Calculated properties

| crystal | case | functional | remark | energy of the transition state relative to the gas-phase reactant [eV] |
|---|---|---|---|---|
| reaction Ir(EtCp)(CO)2* → Ir(CO)2* + (EtCp)* on Ir(111) precovered with 5.6 CO per nm² | 1.61 nm² of surface per periodic cell | optB88-vdW//rev-vdW-DF2 | the same calculation in rev-vdW-DF2 missed its lab check on clean surfaces' barriers; any barrier to entering the layer is left out | -2.40 |
| Ru(tmm)(CO)3* → Ru(CO)3* + tmm* on Ru(10-15) precovered with 8.9 O per nm² | 1.69 nm² cell, tmm: trimethylenemethane | RPBE//rev-vdW-DF2 | the layer has a lower arrangement that the search missed; the layer rearranges into a higher form than its reference, and a lower one may exist; the search may have missed a lower arrangement of the layer | 0.87 |